Calculated properties

Within optB86b-vdW, a Pd atom occupying a Ta lattice site (Pd_Ta) (site 1 of 3) in 4Ha-tantalum diselenide (1-in-16 replacement) (remark: doubtful: it includes the strain energy of another functional's geometry) is found to have a substitution energy E_sub of 1.70 eV.